Relaxed structures from a DFT study of Sc on Hf's site next to a vacancy of O in HfO2 (P21/c)

They can include metastable forms and reference structures, such as a clean host or a free molecule. Learned potentials proposed many of the starting structures, and made any amorphous part.

A periodic cell (Hf47O95Sc, charge -2, net moment 1 μB), relaxed in HSE06:
143
Lattice="-4.2489 10.3633 -5.2169 4.2489 10.3633 5.2169 11.0918 -5.1816 -5.2374" pbc="T T T"
Sc 7.759 5.381 -8.92
O 6.154 6.521 -7.934
O 6.664 9.032 -7.728
O 8.48 0.88 -7.056
O 3.354 6.043 -7.052
O 8.511 6.077 -7.025
O 8.481 11.242 -7.036
Hf 5.15 4.888 -6.81
Hf 5.092 10.145 -6.761
Hf 7.232 2.429 -6.386
Hf 2.209 7.532 -6.323
Hf 7.302 7.521 -6.339
O 9.016 -1.713 -6.034
O 3.84 3.498 -5.977
O 9.01 3.472 -6.038
O -1.198 8.64 -6.031
O 3.915 8.64 -6.034
O 9.02 8.654 -6.032
O 10.819 -3.897 -5.38
O 5.703 1.263 -5.351
O 10.85 1.261 -5.352
O 0.641 6.427 -5.344
O 5.754 6.434 -5.323
O 10.86 6.436 -5.35
O 0.628 11.62 -5.343
O 5.733 11.625 -5.347
O 10.866 11.601 -5.348
O 6.238 3.928 -5.134
O 1.113 9.11 -5.115
O 6.217 9.116 -5.118
O 8.024 1.732 -4.431
O 2.94 6.899 -4.423
O 8.056 6.902 -4.424
O -2.179 12.122 -4.426
O 2.937 12.081 -4.43
O 8.037 12.093 -4.411
Hf 4.647 2.811 -4.16
Hf 9.736 2.804 -4.168
Hf 4.665 7.979 -4.154
Hf 9.767 7.988 -4.154
Hf 9.793 -2.409 -4.138
Hf -0.457 8.004 -4.134
Hf -0.488 13.162 -4.14
Hf 4.654 13.17 -4.143
Hf 9.795 13.187 -4.077
Hf 6.886 0.226 -3.719
Hf 11.98 0.22 -3.711
Hf 1.758 5.395 -3.696
Hf 6.868 5.405 -3.719
Hf 11.983 5.39 -3.714
Hf 1.761 10.576 -3.701
Hf 6.877 10.586 -3.711
Hf 12.001 10.588 -3.719
Hf 6.887 15.771 -3.695
O 8.612 14.712 -3.464
O 8.6 -0.872 -3.428
O 3.471 4.309 -3.401
O 8.586 4.316 -3.424
O -1.595 9.484 -3.41
O 3.486 9.491 -3.423
O 8.588 9.492 -3.424
O 3.468 14.668 -3.419
O 10.441 11.649 -2.755
O 5.309 1.332 -2.735
O 10.417 1.334 -2.743
O 0.198 6.52 -2.725
O 5.304 6.516 -2.724
O 10.415 6.508 -2.742
O 0.211 11.705 -2.73
O 5.303 11.694 -2.737
O 5.283 16.877 -2.739
O 5.789 -1.344 -2.51
O 5.787 3.847 -2.517
O 10.893 3.847 -2.511
O 0.671 3.85 -2.49
O 0.711 9.029 -2.496
O 5.79 9.023 -2.502
O 10.897 9.014 -2.515
O 0.672 14.218 -2.492
O 5.778 14.206 -2.505
O 2.508 0.866 -1.81
O 7.616 0.868 -1.817
O 2.507 6.062 -1.809
O 7.614 6.054 -1.817
O 12.724 6.056 -1.828
O 2.515 11.238 -1.816
O 7.611 11.232 -1.812
O 2.498 16.416 -1.815
Hf 4.227 -0.222 -1.532
Hf -0.912 4.97 -1.52
Hf 4.221 4.964 -1.529
Hf 9.336 4.966 -1.539
Hf -0.921 10.141 -1.543
Hf 4.225 10.145 -1.535
Hf 9.338 10.153 -1.539
Hf -0.895 15.328 -1.514
Hf 4.213 15.33 -1.53
Hf 1.323 2.362 -1.064
Hf 6.437 2.374 -1.1
Hf 11.569 2.386 -1.087
Hf 1.323 7.563 -1.087
Hf 6.441 7.554 -1.091
Hf 11.561 7.559 -1.104
Hf 1.323 12.733 -1.089
Hf 6.443 12.744 -1.083
Hf 1.313 17.932 -1.067
O 3.047 3.472 -0.813
O 8.154 3.464 -0.816
O 13.248 3.486 -0.811
O 3.047 8.648 -0.801
O 8.157 8.643 -0.814
O 3.04 13.823 -0.805
O 4.872 6.44 -0.114
O 9.986 6.444 -0.13
O 4.872 11.612 -0.119
O 0.238 3.937 0.12
O 5.359 3.927 0.101
O 10.457 3.931 0.104
O 0.24 9.101 0.115
O 5.356 9.103 0.112
O 10.465 9.116 0.095
O 0.248 14.275 0.115
O 5.337 14.283 0.118
O 0.226 19.444 0.127
O 2.07 6.906 0.803
O 7.183 6.898 0.794
O 12.288 6.919 0.787
O 2.076 12.07 0.796
O 7.176 12.079 0.809
O 2.105 17.243 0.778
Hf 3.783 7.995 1.09
Hf 8.905 7.989 1.074
Hf 3.789 13.163 1.092
Hf 6 5.397 1.524
Hf 6.003 10.578 1.526
O 2.62 4.333 1.804
O 2.611 9.49 1.815
O 7.725 9.488 1.798
O 2.613 14.656 1.811
O 4.439 6.527 2.496
O 4.446 11.694 2.488
O 4.921 9.036 2.726
Hf 3.355 10.144 3.732

A periodic cell (Hf47O95Sc, net moment 1 μB), relaxed in HSE06:
143
Lattice="-4.2489 10.3633 -5.2169 4.2489 10.3633 5.2169 11.0918 -5.1816 -5.2374" pbc="T T T"
Hf 7.661 5.435 -8.937
O 6.168 6.527 -7.962
O 6.661 3.859 -7.733
O 6.648 9.029 -7.731
O 8.49 6.027 -7.091
O 8.473 0.855 -7.028
O 3.37 6.053 -7.04
O 8.482 11.237 -7.047
Hf 5.084 10.148 -6.755
Hf 5.07 4.959 -6.746
Hf 7.312 2.378 -6.327
Hf 2.189 7.567 -6.307
Hf 7.314 7.557 -6.32
O 9.035 3.468 -6.082
O 9.024 -1.72 -6.045
O 3.902 3.462 -6.026
O 3.922 8.64 -6.036
O 9.027 8.64 -6.04
O -1.255 8.739 -5.925
O 10.843 1.264 -5.35
O 5.749 6.434 -5.35
O 10.849 11.631 -5.352
O 10.842 -3.911 -5.35
O 5.74 1.256 -5.345
O 0.643 6.423 -5.341
O 10.857 6.447 -5.341
O 0.617 11.623 -5.333
O 5.736 11.616 -5.343
O 6.216 3.92 -5.118
O 1.147 9.109 -5.14
O 6.229 9.099 -5.12
O 8.066 6.884 -4.453
O 8.047 1.735 -4.436
O 2.95 6.888 -4.431
O -2.152 12.01 -4.432
O 2.926 12.071 -4.422
O 8.046 12.079 -4.433
Hf 9.75 -2.352 -4.161
Hf 9.768 2.804 -4.154
Sc -0.409 7.897 -4.181
Hf 4.65 2.8 -4.139
Hf 4.651 7.986 -4.144
Hf 9.769 8 -4.145
Hf -0.462 13.169 -4.133
Hf 4.64 13.168 -4.141
Hf 9.762 13.164 -4.149
Hf 6.866 0.224 -3.709
Hf 11.988 0.217 -3.715
Hf 1.762 5.397 -3.698
Hf 6.874 5.394 -3.71
Hf 11.993 5.399 -3.702
Hf 1.731 10.556 -3.713
Hf 6.866 10.578 -3.706
Hf 12 10.598 -3.714
Hf 6.873 15.761 -3.706
O 8.589 -0.855 -3.432
O 3.474 4.292 -3.406
O 8.596 4.311 -3.435
O 3.454 9.474 -3.414
O 8.582 9.486 -3.423
O 3.47 14.671 -3.41
O 8.594 14.674 -3.424
O 5.308 1.336 -2.731
O 10.42 1.339 -2.741
O 0.225 6.479 -2.704
O 5.312 6.514 -2.736
O 10.422 6.519 -2.738
O 0.171 11.696 -2.721
O 5.296 11.695 -2.732
O 10.418 11.705 -2.736
O 5.308 16.879 -2.733
O 5.785 -1.333 -2.518
O 0.678 3.826 -2.502
O 5.792 3.848 -2.503
O 10.899 3.848 -2.511
O 0.537 9.046 -2.532
O 5.777 9.031 -2.507
O 10.894 9.031 -2.512
O 0.675 14.211 -2.497
O 5.786 14.209 -2.507
O 2.517 0.897 -1.837
O 7.619 0.876 -1.823
O 2.524 6.069 -1.816
O 7.625 6.063 -1.831
O 12.73 6.052 -1.823
O 2.479 11.221 -1.812
O 7.617 11.24 -1.83
O 2.519 16.445 -1.802
Hf 4.218 -0.23 -1.508
Hf -0.882 4.974 -1.535
Hf 4.219 4.964 -1.528
Hf 9.333 4.966 -1.538
Hf 4.203 10.142 -1.532
Hf -0.874 10.184 -1.474
Hf 9.334 10.15 -1.538
Hf -0.887 15.338 -1.524
Hf 4.229 15.33 -1.528
Hf 1.332 2.367 -1.095
Hf 6.438 2.371 -1.092
Hf 11.552 2.376 -1.1
Hf 1.303 7.555 -1.112
Hf 6.439 7.557 -1.096
Hf 11.552 7.561 -1.104
Hf 1.337 12.746 -1.089
Hf 6.434 12.731 -1.095
Hf 1.352 17.94 -1.05
O 3.032 3.47 -0.788
O 8.152 3.466 -0.81
O 13.271 3.461 -0.818
O 3.019 8.649 -0.81
O 8.148 8.658 -0.804
O 3.047 13.825 -0.809
O 4.876 6.439 -0.121
O 9.988 6.437 -0.129
O 4.868 11.615 -0.12
O 0.243 3.929 0.111
O 5.35 3.925 0.113
O 10.464 3.922 0.101
O 0.245 9.113 0.119
O 5.34 9.099 0.105
O 10.466 9.108 0.096
O 0.241 14.298 0.114
O 5.356 14.278 0.107
O 0.234 19.491 0.129
O 2.064 6.893 0.781
O 7.19 6.89 0.782
O 12.295 6.906 0.786
O 2.07 12.086 0.802
O 7.192 12.059 0.778
O 2.041 17.314 0.845
Hf 3.78 7.979 1.079
Hf 8.902 7.988 1.074
Hf 3.793 13.167 1.084
Hf 6.007 5.405 1.522
Hf 6.009 10.57 1.521
O 2.601 4.293 1.814
O 2.608 9.484 1.811
O 7.705 9.456 1.831
O 2.622 14.683 1.795
O 4.44 6.51 2.49
O 4.438 11.686 2.493
O 4.917 9.026 2.728
Hf 3.355 10.143 3.691

A periodic cell (Hf47O95Sc, charge +2, net moment 1 μB), relaxed in HSE06:
143
Lattice="-4.2489 10.3633 -5.2169 4.2489 10.3633 5.2169 11.0918 -5.1816 -5.2374" pbc="T T T"
Sc 7.44 5.403 -8.951
O 6.097 6.546 -7.933
O 6.634 3.854 -7.733
O 6.651 9.035 -7.738
O 8.553 6.066 -7.31
O 8.494 11.238 -7.068
O 8.476 0.877 -7.034
O 3.357 6.037 -7.042
Hf 5.093 10.154 -6.76
Hf 5.06 4.953 -6.74
Hf 7.305 7.542 -6.352
Hf 7.295 2.391 -6.328
Hf 2.236 7.57 -6.347
O 9.006 3.541 -6.108
O 9.017 -1.71 -6.05
O 3.887 3.462 -6.008
O 3.927 8.644 -6.04
O 9.016 8.637 -6.036
O -1.277 8.788 -5.833
O 10.84 -3.875 -5.353
O 10.84 1.261 -5.362
O 5.737 1.26 -5.342
O 0.631 6.442 -5.347
O 5.748 6.432 -5.342
O 10.875 6.457 -5.313
O 0.637 11.625 -5.323
O 5.728 11.614 -5.346
O 10.884 11.617 -5.344
O 6.207 3.915 -5.115
O 1.142 9.089 -5.137
O 6.235 9.08 -5.128
O 8.054 1.741 -4.453
O 8.113 6.797 -4.547
O -2.011 11.778 -4.466
O 8.049 12.05 -4.455
O 2.938 6.881 -4.443
O 2.93 12.078 -4.416
Hf 9.735 -2.358 -4.153
Hf 9.763 2.812 -4.161
Hf -0.349 7.825 -4.235
Hf 9.739 13.158 -4.151
Hf 4.654 2.783 -4.139
Hf 4.654 7.977 -4.142
Hf 9.751 7.999 -4.143
Hf -0.384 13.203 -4.122
Hf 4.654 13.171 -4.144
Hf 6.875 0.227 -3.717
Hf 11.981 0.202 -3.71
Hf 1.812 5.363 -3.691
Hf 6.869 5.388 -3.714
Hf 12.005 5.403 -3.683
Hf 1.755 10.59 -3.71
Hf 6.858 10.571 -3.711
Hf 11.977 10.586 -3.699
Hf 6.868 15.757 -3.722
O 8.588 -0.849 -3.434
O 3.475 4.267 -3.377
O 8.585 4.294 -3.425
O 8.553 9.448 -3.403
O 3.422 9.451 -3.405
O 3.464 14.676 -3.403
O 8.586 14.671 -3.429
O 10.423 1.342 -2.753
O 5.302 1.325 -2.723
O 0.248 6.492 -2.724
O 5.3 6.502 -2.732
O 10.423 6.529 -2.734
O 0.191 11.726 -2.697
O 5.284 11.683 -2.733
O 10.411 11.701 -2.736
O 5.309 16.881 -2.733
O 0.297 9.084 -2.638
O 5.787 -1.325 -2.517
O 0.669 3.836 -2.507
O 5.791 3.842 -2.495
O 10.898 3.854 -2.525
O 5.759 9.023 -2.51
O 10.898 9.051 -2.517
O 0.688 14.236 -2.494
O 5.783 14.197 -2.519
O 7.638 6.097 -1.861
O 2.507 0.912 -1.757
O 7.625 0.883 -1.829
O 2.518 6.05 -1.805
O 12.729 6.059 -1.816
O 2.46 11.202 -1.805
O 7.615 11.249 -1.841
O 2.529 16.485 -1.778
Hf 4.229 15.32 -1.558
Hf 4.229 -0.204 -1.513
Hf -0.914 4.972 -1.53
Hf 4.225 4.956 -1.51
Hf 9.333 4.973 -1.545
Hf 4.203 10.144 -1.529
Hf 9.323 10.154 -1.534
Hf -0.897 15.326 -1.519
Hf -0.879 10.27 -1.407
Hf 1.278 2.409 -1.12
Hf 6.461 2.376 -1.103
Hf 11.548 2.374 -1.112
Hf 1.314 7.536 -1.076
Hf 6.44 7.559 -1.097
Hf 11.538 7.567 -1.103
Hf 6.433 12.725 -1.094
Hf 1.351 12.764 -1.077
Hf 1.304 17.966 -1.054
O 8.147 3.482 -0.8
O 13.251 3.46 -0.826
O 2.995 8.653 -0.809
O 8.127 8.686 -0.776
O 3.055 13.826 -0.818
O 3.016 3.457 -0.744
O 4.876 6.443 -0.114
O 9.977 6.442 -0.129
O 4.862 11.622 -0.118
O 0.252 3.915 0.112
O 5.36 3.937 0.124
O 10.466 3.92 0.09
O 0.25 9.12 0.098
O 5.324 9.111 0.111
O 10.46 9.112 0.095
O 0.23 14.287 0.119
O 5.358 14.299 0.099
O 0.188 19.471 0.105
O 2.067 6.873 0.764
O 7.193 6.896 0.78
O 12.281 6.913 0.784
O 7.186 12.047 0.797
O 2.078 12.097 0.808
O 2.048 17.388 0.903
Hf 3.778 7.984 1.08
Hf 8.901 7.996 1.078
Hf 3.794 13.174 1.073
Hf 6.017 5.435 1.538
Hf 5.996 10.566 1.53
O 2.576 4.22 1.829
O 2.613 9.484 1.818
O 2.63 14.718 1.777
O 7.682 9.447 1.882
O 4.433 6.522 2.499
O 4.448 11.699 2.494
O 4.921 9.033 2.732
Hf 3.346 10.146 3.705

A periodic cell (Hf47O95Sc, charge +1), relaxed in HSE06:
143
Lattice="-4.2489 10.3633 -5.2169 4.2489 10.3633 5.2169 11.0918 -5.1816 -5.2374" pbc="T T T"
Sc 7.532 5.49 -8.975
O 6.12 6.552 -7.94
O 6.648 3.842 -7.739
O 6.662 9.034 -7.732
O 8.509 5.981 -7.154
O 8.49 11.235 -7.051
O 8.484 0.858 -7.032
O 3.371 6.032 -7.044
Hf 5.092 4.95 -6.757
Hf 5.098 10.15 -6.759
Hf 7.311 2.384 -6.336
Hf 7.322 7.525 -6.347
Hf 2.243 7.558 -6.345
O 9.01 -1.713 -6.05
O 9.041 3.479 -6.106
O 3.904 3.461 -6.025
O 3.931 8.635 -6.041
O 9.037 8.619 -6.05
O -1.271 8.789 -5.832
O 10.793 -3.882 -5.371
O 10.846 1.259 -5.363
O 5.745 1.254 -5.348
O 0.634 6.428 -5.348
O 5.752 6.426 -5.343
O 10.874 6.458 -5.302
O 0.627 11.604 -5.328
O 5.736 11.614 -5.345
O 10.894 11.625 -5.345
O 6.223 3.913 -5.12
O 1.148 9.075 -5.137
O 6.233 9.086 -5.125
O 8.087 6.847 -4.489
O -2.154 11.977 -4.454
O 8.052 1.736 -4.441
O 2.938 6.876 -4.44
O 2.929 12.068 -4.417
O 8.057 12.066 -4.441
Hf 9.75 -2.361 -4.157
Hf 4.665 2.783 -4.152
Hf 9.767 2.8 -4.16
Hf -0.339 7.816 -4.235
Hf 4.657 7.975 -4.143
Hf 9.758 8.001 -4.137
Hf -0.502 13.147 -4.136
Hf 4.653 13.165 -4.148
Hf 9.771 13.176 -4.148
Hf 6.88 0.22 -3.713
Hf 11.982 0.201 -3.711
Hf 1.814 5.344 -3.683
Hf 6.873 5.388 -3.714
Hf 12.009 5.401 -3.679
Hf 1.741 10.586 -3.714
Hf 6.867 10.575 -3.716
Hf 11.99 10.582 -3.696
Hf 6.877 15.754 -3.718
O 8.594 -0.853 -3.431
O 3.492 4.271 -3.393
O 8.601 4.306 -3.442
O 3.42 9.449 -3.408
O 8.571 9.468 -3.416
O 3.46 14.664 -3.405
O 8.592 14.673 -3.435
O 5.307 1.323 -2.73
O 10.423 1.338 -2.747
O 0.252 6.481 -2.724
O 5.307 6.504 -2.733
O 10.421 6.527 -2.729
O 0.159 11.694 -2.699
O 5.288 11.682 -2.738
O 10.42 11.693 -2.739
O 5.312 16.871 -2.731
O 0.303 9.066 -2.636
O 5.79 -1.337 -2.518
O 0.679 3.821 -2.502
O 5.801 3.838 -2.502
O 10.902 3.848 -2.519
O 5.762 9.023 -2.514
O 10.902 9.044 -2.514
O 0.677 14.216 -2.485
O 5.783 14.196 -2.522
O 2.534 0.898 -1.858
O 7.621 0.872 -1.82
O 2.524 6.048 -1.803
O 12.724 6.048 -1.811
O 7.629 6.07 -1.845
O 2.455 11.203 -1.812
O 7.616 11.238 -1.84
O 2.526 16.473 -1.778
Hf 4.222 15.311 -1.559
Hf 4.226 -0.212 -1.533
Hf -0.891 4.948 -1.526
Hf 4.237 4.948 -1.509
Hf 9.334 4.964 -1.545
Hf 4.204 10.141 -1.536
Hf 9.33 10.152 -1.535
Hf -0.89 15.328 -1.521
Hf -0.882 10.257 -1.387
Hf 1.334 2.34 -1.075
Hf 6.444 2.372 -1.093
Hf 11.561 2.374 -1.103
Hf 1.315 7.532 -1.079
Hf 6.44 7.55 -1.097
Hf 11.542 7.562 -1.099
Hf 6.443 12.726 -1.103
Hf 1.345 12.763 -1.079
Hf 1.31 17.966 -1.059
O 3.03 3.464 -0.787
O 8.15 3.468 -0.807
O 13.268 3.457 -0.823
O 2.995 8.654 -0.814
O 8.136 8.665 -0.794
O 3.057 13.817 -0.815
O 4.872 6.435 -0.114
O 9.979 6.431 -0.129
O 4.869 11.618 -0.127
O 0.239 3.928 0.111
O 5.345 3.917 0.12
O 10.466 3.917 0.092
O 0.257 9.12 0.108
O 5.325 9.097 0.097
O 10.458 9.106 0.096
O 0.238 14.291 0.125
O 5.364 14.288 0.097
O 0.218 19.49 0.106
O 2.061 6.888 0.769
O 7.188 6.874 0.778
O 12.276 6.918 0.791
O 7.203 12.044 0.765
O 2.081 12.093 0.811
O 2.059 17.381 0.902
Hf 3.781 7.981 1.079
Hf 8.9 7.975 1.071
Hf 3.806 13.162 1.086
Hf 5.995 5.401 1.529
Hf 6.01 10.57 1.514
O 2.603 4.292 1.815
O 2.615 9.481 1.814
O 2.637 14.705 1.777
O 7.689 9.421 1.859
O 4.437 6.518 2.497
O 4.449 11.675 2.488
O 4.927 9.023 2.722
Hf 3.357 10.147 3.704

A periodic cell (Hf47O95Sc, net moment 1 μB), relaxed in HSE06:
143
Lattice="-4.2489 10.3633 -5.2169 4.2489 10.3633 5.2169 11.0918 -5.1816 -5.2374" pbc="T T T"
Sc 7.657 5.433 -8.939
O 6.138 6.532 -7.938
O 6.631 3.829 -7.731
O 6.658 9.031 -7.732
O 8.497 6.02 -7.088
O 8.473 0.854 -7.033
O 3.359 6.046 -7.037
O 8.481 11.236 -7.046
Hf 5.095 4.965 -6.767
Hf 5.09 10.145 -6.76
Hf 7.303 2.38 -6.339
Hf 7.314 7.527 -6.346
Hf 2.206 7.557 -6.321
O 9.039 3.457 -6.091
O 9.013 -1.72 -6.043
O 3.904 3.466 -6.029
O 3.909 8.643 -6.034
O 9.026 8.633 -6.046
O -1.241 8.716 -5.928
O 10.812 -3.894 -5.37
O 10.846 1.258 -5.357
O 5.739 1.258 -5.35
O 5.74 6.433 -5.34
O 10.856 6.445 -5.339
O 0.604 6.455 -5.328
O 0.63 11.619 -5.34
O 5.733 11.62 -5.347
O 10.868 11.617 -5.348
O 6.222 3.922 -5.121
O 1.116 9.102 -5.113
O 6.218 9.1 -5.123
O 8.06 6.879 -4.457
O 8.047 1.732 -4.438
O 2.929 6.892 -4.43
O -2.158 12.031 -4.445
O 2.932 12.079 -4.424
O 8.051 12.076 -4.436
Hf 4.656 2.8 -4.152
Hf 9.765 2.803 -4.158
Hf -0.411 7.926 -4.157
Hf 9.769 -2.388 -4.15
Hf 4.654 7.984 -4.146
Hf 9.757 7.992 -4.148
Hf -0.494 13.155 -4.142
Hf 4.65 13.173 -4.144
Hf 9.774 13.184 -4.148
Hf 6.88 0.219 -3.711
Hf 11.981 0.21 -3.714
Hf 1.775 5.376 -3.689
Hf 6.869 5.395 -3.713
Hf 11.995 5.397 -3.698
Hf 1.752 10.589 -3.709
Hf 6.869 10.58 -3.716
Hf 11.984 10.58 -3.706
Hf 6.869 15.76 -3.709
O 8.592 -0.867 -3.429
O 3.478 4.296 -3.409
O 8.592 4.31 -3.439
O 3.45 9.474 -3.414
O 8.578 9.48 -3.422
O 3.462 14.672 -3.408
O 8.578 14.674 -3.431
O 5.307 1.332 -2.736
O 10.418 1.337 -2.745
O 0.209 6.495 -2.722
O 5.303 6.514 -2.732
O 10.416 6.52 -2.738
O 0.179 11.688 -2.723
O 5.296 11.693 -2.738
O 10.415 11.688 -2.743
O 5.299 16.879 -2.726
O 5.783 -1.334 -2.506
O 0.671 3.833 -2.5
O 5.788 3.846 -2.507
O 10.895 3.847 -2.515
O 0.529 9.025 -2.543
O 5.773 9.027 -2.51
O 10.896 9.033 -2.514
O 0.67 14.211 -2.491
O 5.776 14.208 -2.512
O 2.518 0.888 -1.843
O 7.618 0.874 -1.821
O 12.72 6.049 -1.818
O 2.507 6.056 -1.809
O 7.619 6.062 -1.832
O 2.481 11.224 -1.814
O 7.612 11.237 -1.83
O 2.503 16.445 -1.79
Hf 4.218 -0.209 -1.53
Hf -0.897 4.952 -1.522
Hf 4.222 4.96 -1.521
Hf 9.332 4.967 -1.544
Hf 4.212 10.146 -1.535
Hf -0.896 10.196 -1.474
Hf 9.33 10.15 -1.539
Hf -0.896 15.328 -1.523
Hf 4.21 15.329 -1.538
Hf 1.325 2.349 -1.07
Hf 6.44 2.378 -1.098
Hf 11.556 2.376 -1.101
Hf 1.313 7.552 -1.087
Hf 6.436 7.554 -1.096
Hf 11.548 7.558 -1.099
Hf 1.329 12.749 -1.086
Hf 6.442 12.738 -1.102
Hf 1.307 17.953 -1.066
O 3.033 3.47 -0.8
O 8.15 3.47 -0.811
O 13.26 3.467 -0.82
O 3.017 8.653 -0.81
O 8.143 8.655 -0.804
O 3.044 13.823 -0.809
O 4.868 6.44 -0.117
O 9.977 6.436 -0.128
O 4.87 11.624 -0.127
O 0.238 3.929 0.113
O 5.349 3.926 0.11
O 10.461 3.925 0.097
O 0.246 9.112 0.115
O 5.337 9.105 0.099
O 10.458 9.108 0.099
O 0.237 14.288 0.118
O 5.353 14.298 0.101
O 0.223 19.471 0.1
O 2.061 6.899 0.788
O 7.181 6.889 0.787
O 12.28 6.911 0.791
O 2.07 12.088 0.804
O 7.191 12.068 0.776
O 2.053 17.335 0.865
Hf 3.778 7.989 1.081
Hf 8.896 7.985 1.074
Hf 3.793 13.167 1.084
Hf 5.994 5.4 1.526
Hf 6.005 10.578 1.513
O 2.606 4.307 1.808
O 2.611 9.489 1.812
O 7.705 9.46 1.826
O 2.62 14.688 1.79
O 4.433 6.521 2.495
O 4.442 11.685 2.485
O 4.924 9.029 2.717
Hf 3.359 10.152 3.71

A periodic cell (Hf47O95Sc, charge -1), relaxed in HSE06:
143
Lattice="-4.2489 10.3633 -5.2169 4.2489 10.3633 5.2169 11.0918 -5.1816 -5.2374" pbc="T T T"
Hf 7.774 5.373 -8.917
O 6.184 6.513 -7.955
O 6.646 3.846 -7.73
O 6.653 9.027 -7.733
O 8.484 6.036 -7.054
O 8.469 0.851 -7.03
O 3.368 6.06 -7.041
O 8.479 11.237 -7.044
Hf 5.078 4.97 -6.759
Hf 5.082 10.139 -6.758
Hf 7.313 2.375 -6.33
Hf 7.307 7.549 -6.327
Hf 2.166 7.563 -6.292
O 9.027 -1.726 -6.043
O 3.907 3.463 -6.031
O 9.031 3.455 -6.048
O 3.914 8.64 -6.031
O 9.024 8.64 -6.044
O -1.241 8.696 -5.985
O 10.848 -3.914 -5.37
O 5.742 1.255 -5.35
O 10.856 6.448 -5.351
O 10.831 11.625 -5.357
O 10.843 1.257 -5.341
O 0.655 6.405 -5.347
O 5.743 6.436 -5.346
O 0.616 11.633 -5.34
O 5.736 11.615 -5.345
O 6.219 3.925 -5.119
O 1.133 9.12 -5.136
O 6.226 9.103 -5.121
O 8.047 1.725 -4.432
O 2.949 6.895 -4.424
O 8.053 6.895 -4.439
O -2.169 12.058 -4.423
O 2.927 12.071 -4.428
O 8.045 12.083 -4.431
Hf 9.775 -2.383 -4.159
Hf 9.772 7.985 -4.156
Hf 9.768 13.171 -4.15
Hf 4.649 2.808 -4.143
Hf 9.77 2.805 -4.149
Sc -0.503 8.012 -4.118
Hf 4.649 7.99 -4.146
Hf -0.459 13.171 -4.136
Hf 4.638 13.166 -4.142
Hf 6.872 0.217 -3.709
Hf 11.986 0.217 -3.716
Hf 1.738 5.417 -3.703
Hf 6.873 5.396 -3.709
Hf 11.984 5.394 -3.721
Hf 1.724 10.554 -3.71
Hf 6.871 10.577 -3.709
Hf 11.996 10.593 -3.721
Hf 6.87 15.764 -3.702
O 8.592 -0.874 -3.432
O 3.469 4.303 -3.416
O 8.591 4.31 -3.427
O 3.467 9.487 -3.419
O 8.588 9.489 -3.43
O 3.473 14.672 -3.419
O 8.583 14.67 -3.424
O 5.311 1.338 -2.735
O 10.419 1.335 -2.737
O 0.205 6.493 -2.697
O 5.313 6.518 -2.735
O 10.418 6.51 -2.742
O 0.197 11.716 -2.724
O 5.304 11.698 -2.734
O 10.417 11.698 -2.741
O 5.302 16.881 -2.737
O 5.782 -1.335 -2.515
O 0.673 3.833 -2.502
O 5.788 3.85 -2.507
O 10.897 3.846 -2.507
O 0.631 9.042 -2.499
O 5.784 9.031 -2.508
O 10.894 9.02 -2.514
O 0.675 14.218 -2.499
O 5.785 14.211 -2.503
O 2.509 0.888 -1.827
O 7.62 0.871 -1.824
O 2.519 6.07 -1.819
O 7.62 6.057 -1.823
O 12.728 6.05 -1.833
O 2.498 11.23 -1.814
O 7.618 11.235 -1.826
O 2.511 16.427 -1.81
Hf 4.214 -0.232 -1.504
Hf -0.883 4.976 -1.534
Hf 4.212 4.966 -1.537
Hf 9.333 4.966 -1.536
Hf -0.903 10.136 -1.544
Hf 4.206 10.143 -1.535
Hf 9.337 10.147 -1.543
Hf -0.89 15.334 -1.525
Hf 4.226 15.332 -1.52
Hf 1.326 2.369 -1.094
Hf 6.436 2.369 -1.096
Hf 11.551 2.375 -1.098
Hf 1.304 7.558 -1.108
Hf 6.438 7.557 -1.096
Hf 11.561 7.557 -1.106
Hf 1.326 12.734 -1.093
Hf 6.438 12.735 -1.095
Hf 1.349 17.929 -1.059
O 3.036 3.471 -0.799
O 8.154 3.461 -0.815
O 13.267 3.467 -0.817
O 3.037 8.642 -0.81
O 8.153 8.651 -0.812
O 3.044 13.825 -0.807
O 4.877 6.437 -0.123
O 9.99 6.438 -0.13
O 4.874 11.612 -0.124
O 0.245 3.929 0.111
O 5.354 3.927 0.107
O 10.461 3.923 0.103
O 0.251 9.091 0.127
O 5.351 9.1 0.106
O 10.468 9.106 0.096
O 0.241 14.297 0.109
O 5.356 14.268 0.112
O 0.24 19.476 0.124
O 2.071 6.89 0.789
O 7.188 6.896 0.786
O 12.301 6.896 0.782
O 2.074 12.075 0.796
O 7.192 12.067 0.782
O 2.031 17.289 0.822
Hf 3.781 7.983 1.079
Hf 8.902 7.991 1.075
Hf 3.788 13.167 1.08
Hf 6.008 5.401 1.52
Hf 6.01 10.572 1.519
O 2.606 4.304 1.808
O 2.608 9.485 1.806
O 7.716 9.474 1.813
O 2.614 14.674 1.799
O 4.441 6.514 2.489
O 4.44 11.688 2.483
O 4.917 9.03 2.722
Hf 3.359 10.148 3.693
